At the Stillinger-Weber (force field) level, Zn3HgSSeTe2 (Fmm2) shows a v_t (polycrystal) of 2.063 km s⁻¹ and a θ_D from elastic constants of 232.4 K. According to DFT (PBEsol), YScSb2 (#59) has a density of states within about 0.2 eV of the Fermi energy of 0.158 states/eV per atom, a Voigt–Reuss–Hill shear modulus of 36.98 GPa, a Young's modulus E in the Hill approximation of 94.03 GPa, a ν_H of 0.271, an isotropic aggregate V_P of 4.468 km s⁻¹ and a v_t (polycrystal) of 2.503 km s⁻¹. According to DFT-LDA, a substitutional Al impurity at the In site in Ag5InSn (#15) (site fraction 1/4) (remark: doubtful: it includes the strain energy of another functional's geometry) has a substitutional energy of -0.17 eV. According to PBEsol+DMFT, CoPS (Pmn21) has a highest long-lived on-site d-electron moment in the paramagnetic (PM) phase of 0.031 μB and a max. instantaneous d moment of 1.305 μB. According to HSE03, a sheet of ZrBrCl (P21/m) (2 layers) has a computed electronic band gap of 0.81 eV. At the v2-sregTM level, a neptunium dodecaboride(001) slab (#225) (slab thickness = 7.4 Å) shows a net spin moment of 0.22 Bohr magnetons per atom. At the r2SCAN+D3(BJ) level, a LiTiSi2O6 clinopyroxene(001) slab (#15) (slab thickness = 9.9 Å) shows an electron affinity χ of 4.83 eV. According to r2SCAN+rVV10, a Ru4Ni3(001) slab (#12) (slab thickness = 7.6 Å) has a vacuum work function of 4.85 eV.